First-principles data

RbIBr₂ (space group P6₃/mmc); PBEsol; elastic stiffness coefficient c44: -0.20 GPa